Computed values

With PBE+U, we obtain for Hf3TiO8 (space group I-42m, tetragonal) (remark: doubtful: it includes the strain energy of another functional's geometry) a mixing energy relative to HfO2 and TiO2 in the P42/nmc structure of -25.03 meV per atom. With PBE0, we obtain for HfTiO4 (hafnium titanate) (space group I4_1/a, tetragonal) (remark: doubtful: it includes the strain energy of another functional's geometry) a mixing energy relative to HfO2 and TiO2 in the P42/nmc structure of -68.25 meV per atom.